At the PBEsol level, the band of the torsion of NH2 bonded to Al (mixed with the wag of NH2 bonded to Al; the higher in wavenumber of 2 such; one mode per cell) on AlN(0001) with NH3 on one quarter of the topmost Al atoms and NH2 on all the others (1.0 nm² supercell) (remark: not checked against measurements; the slab has an unscreened polarization field) shows an integrated IR absorption intensity per cell, polarised along the surface normal of 0.0 km/mol. At the r2SCAN+rVV10 level, the band of the C-H stretch of CH3 bonded to C (the highest in wavenumber of 3 such; one mode per cell) at the reacting site after the step Hf(NEtMe)4 → Hf(NEtMe)3* + NEtMe* on bare β-Si3N4(0001) (1.5 nm² cell) (remark: not checked against measurements; the product may have lower forms) shows an integrated IR absorption intensity per cell, polarised along the surface normal of 0.0 km/mol. At the r2SCAN+rVV10 level, the band of the antisymmetric N-H stretch of weakly hydrogen-bonded NH2 bonded to Si (8 modes per cell) on α-cristobalite SiO2(101) surface with 4.9 NH2/nm² (1.6 nm² supercell) (remark: not checked against measurements; one of several forms of this termination) shows an integrated IR absorption intensity per cell, polarised along the surface normal of 40 km/mol. According to PBEsol, the band of the Si-H stretch of SiH bonded to Ge and two Si (one mode per cell) at the reacting site after the step SiH2Cl* → SiH* + HCl(g) (at two bonded surface atoms (Ge-SiH2Cl and Ge-H)) on (110)-oriented silicon with hydrogen surface termination outside the reaction site (1.3 nm² supercell) (remark: not checked against measurements; the product may have lower forms; rough, from few k-points) has an integrated IR absorption intensity per cell, summed over both in-plane polarisations of 70 km/mol. At the rev-vdW-DF2 level, the band of the bend of OH bonded to two Ga (mixed with the bend of OH bonded to Ga; the 4th highest in wavenumber of 6 such; 2 modes per cell) on hydroxylated β-Ga2O3(010), with 5.8 terminal OH and 5.8 bridging OH per nm² (1.4 nm² cell) (remark: not checked against measurements) shows an integrated IR absorption intensity per cell, polarised along the surface normal of 18 km/mol. According to PBEsol, the band of the bend of OH bonded to two Al (the highest in wavenumber of 3 such; one mode per cell) at the reacting site after the step O-H* + SiMe3Cl → O-SiMe3* + HCl on OH-terminated α-Al2O3(0001) with 15.3 bridging OH nm⁻² (1.4 nm² supercell) (remark: not checked against measurements; the product may have lower forms; rough, from few k-points) has an integrated IR absorption intensity per cell, summed over both in-plane polarisations of 390 km/mol. At the PBEsol level, the band of the Si-O stretch of O bonded to Hf and Si (mixed with the skeletal bend at Si bonded to three C and O; bend of OH bonded to two Hf; one mode per cell) at the reacting site after the step O-H* + SiMe3Cl → O-SiMe3* + HCl on hydroxylated m-HfO2(-111) (2.3 terminal OH and 2.3 μ-OH per nm²) (1.3 nm² supercell) (remark: not checked against measurements; the product may have lower forms) shows an integrated IR absorption intensity per cell, polarised along the surface normal of 230 km/mol. At the PBEsol level, the band of the skeletal bend at C bonded to As and three C (mixed with the C-C stretch of CH3 bonded to C; rock of CH3 bonded to C; the highest in wavenumber of 3 such; 2 modes per cell) at the reacting site after the step AsH2C(CH3)3(g) → AsHC(CH3)3* + H* (at two bonded surface atoms (bare Al and bare As)) on clean AlAs(110) (1.4 nm² supercell) (remark: not checked against measurements; the product may have lower forms) shows an integrated IR absorption intensity per cell, polarised along the surface normal of 0.5 km/mol. According to PBEsol, the band of the Mo-O stretch of O bonded to Mo (one mode per cell) at the reacting site after the step MoOCl4 → MoOCl3* + Cl* on bare Al(111) (1.1 nm² cell) (remark: not checked against measurements; the product may have lower forms) has an integrated IR absorption intensity per cell, polarised along the surface normal of 34 km/mol.